Computed values

With ωB97X-V, we obtain for the reactant complex of the gas-phase abstraction Ru(chd)(CO)3 + Br → Ru(cyclo[CH2CHCHCHCHCH])(CO)3 + HBr (doublet; chd: 1,3-cyclohexadiene) a Ru-Br distance (additional bond between the two reactants) of 2.53 Å, a Ru-Br Mayer bond order (additional bond between the two reactants) of 0.82, a total Hirshfeld charge on the first reactant's atoms of 0.32 e and a net spin population on the first reactant's atoms of 0.95.